HSE06 predicts that GaHfNbTi in P4mm has a bulk modulus of 125 GPa. HISS gives Ba$_2$LaO$_6$Ru in R$\bar{3}$ (+0.75% biaxial strain in the (0001) plane) (remark: not the ground state) a net moment of 0.30 μB/atom. rSCAN predicts that ordered Mg$_{0.75}$Hg$_{0.25}$Te in P$\bar{4}$3m (at 4 GPa) has a theoretical smallest direct gap of 1.794 eV. r2SCAN+rVV10 predicts that Ba3Mn2O5 in Immm (on the lattice of Ba3Cu2O5) has a net moment of 0.70 μB/atom. HSE06+D3(BJ) predicts that SbO2At in Cmcm (remark: doubtful) has a density of states within about 0.2 eV of the Fermi level of 0.153 states/eV per atom. HSE06 gives CMgN$_2$ in I$\bar{4}$2d a theoretical smallest direct gap of 5.740 eV. r2SCAN+D3(BJ) gives MoNbS$_6$V in Cm (-1% biaxial strain in the (001) plane) a density of states within about 0.2 eV of the Fermi level of 0.282 states/eV per atom, an energy relative to the unstrained cell of 2.877 meV/atom and a mean in-plane stress, positive in tension of -2.674 GPa. PBEsol predicts that GaLa$_2$Zn in P4/mmm has a resistivity times mean free path, ρλ (mean over directions) of 11.98 10⁻¹⁶ Ω m², a resistivity times mean free path, ρλ (in the basal plane) of 11.25 10⁻¹⁶ Ω m², a resistivity times mean free path, ρλ (along c) of 13.74 10⁻¹⁶ Ω m², a Poisson's ratio (Hill average) of 0.302, a longitudinal speed of sound in a polycrystal of 3.582 km/s and a transverse speed of sound in a polycrystal of 1.908 km/s.